gaseous Zn(OH)(iPr-amd) (name: (N,N'-diisopropylacetamidinato)(hydroxo)zinc) was studied in ωB97M-V//ωB97X-D3(BJ) (remark: not checked against measurements; the ion is at best metastable), where its anion vertical detachment energy equals 0.85 eV. gaseous PdCp (name: (cyclopentadienyl)palladium) was studied in PBE0-D3(BJ)//ωB97X-D3(BJ) (remark: not checked against measurements), where its anion vertical detachment energy (the anion is rearranged) equals 1.58 eV. Within ωB97M-V//ωB97X-D3(BJ), gaseous MoCl3(PMe3) (name: trichloro(trimethylphosphine)molybdenum) (remark: not checked against measurements) is found to have an anion vertical detachment energy of 3.01 eV. gaseous CoH2Cl (name: chlorodihydridocobalt) was studied in r2SCAN-D4//ωB97X-D3(BJ) (remark: not checked against measurements), where its anion vertical detachment energy equals 3.13 eV. gaseous MoCl2(CO) (name: carbonyldichloromolybdenum) was studied in r2SCAN-D4//ωB97X-D3(BJ) (remark: not checked against measurements), where its anion vertical detachment energy equals 2.72 eV. gaseous CoH(CO)4 (name: tetracarbonylhydridocobalt) was studied in ωB97M-V//ωB97X-D3(BJ) (remark: not checked against measurements; spin-contaminated), where its anion vertical detachment energy (the anion is rearranged) equals 2.40 eV. gaseous FeH(CO)3 (name: tricarbonylhydridoiron) was studied in B2GP-PLYP-D3(BJ)//ωB97X-D3(BJ) (remark: not checked against measurements; a ground state's spin is unsure; spin-contaminated), where its anion vertical detachment energy equals 2.48 eV. Within B2GP-PLYP-D3(BJ)//ωB97X-D3(BJ), gaseous Ir(OH) (name: hydroxoiridium) (remark: not checked against measurements; a ground state's spin is unsure; not a one-electron transition, so may not be a spectrum's first strong band) is found to have an anion vertical detachment energy of 1.41 eV. Within CCSD(T)//ωB97X-D3(BJ), gaseous PtOBr2 (name: dibromooxoplatinum) (remark: not checked against measurements) is found to have an anion vertical detachment energy of 4.01 eV. gaseous GaH3(SMe2) (name: (dimethyl sulfide)trihydridogallium) was studied in B2GP-PLYP-D3(BJ)//ωB97X-D3(BJ) (remark: not checked against measurements; the ion is at best metastable), where its anion vertical detachment energy (the anion is in loosely held pieces) equals 1.09 eV. gaseous Zn(dmae)2 (name: bis(2-dimethylaminoethoxo)zinc) was studied in r2SCAN-D4//ωB97X-D3(BJ) (remark: not checked against measurements; the ion is at best metastable), where its anion vertical detachment energy equals 0.76 eV. Within B2GP-PLYP-D3(BJ)//ωB97X-D3(BJ), gaseous BCl3(NMe3) (name: trichloro(trimethylamine)boron) (remark: not checked against measurements; the ion is at best metastable) is found to have an anion vertical detachment energy (the anion is in loosely held pieces) of 1.85 eV. gaseous SiH2MeCl (name: chloro(methyl)silane) was studied in B2GP-PLYP-D3(BJ)//ωB97X-D3(BJ) (remark: not checked against measurements; the ion is at best metastable), where its anion vertical detachment energy equals 1.68 eV. Within r2SCAN-D4//ωB97X-D3(BJ), gaseous SiF3(NHtBu) (name: (tert-butylamino)trifluorosilane) (remark: not checked against measurements; the ion is at best metastable) is found to have an anion vertical detachment energy of 1.84 eV. gaseous CuCl(PMe3) (name: chloro(trimethylphosphine)copper) was studied in ωB97M-V//ωB97X-D3(BJ) (remark: not checked against measurements; the ion is at best metastable), where its anion vertical detachment energy equals 0.26 eV. gaseous Fe(O2CH) (name: (formato)iron) was studied in PBE0-D3(BJ)//ωB97X-D3(BJ) (remark: not checked against measurements), where its anion vertical detachment energy equals 1.31 eV.